First-principles data

With AM05, we obtain for TiW in P4/mmm (remark: doubtful: it includes the strain energy of another functional's geometry) an energy relative to the Fd-3m ordering of 122.4 meV atom⁻¹.

Calculations on NbW in P4/nmm with DFT (PBEsol) (remark: doubtful) yield an energy relative to the Fd-3m ordering of 21.52 meV atom⁻¹.

Calculations on ordered Ta0.5Nb0.5 in P4/nmm with RPA@r2SCAN yield an energy relative to the Fd-3m ordering of 2.822 meV atom⁻¹.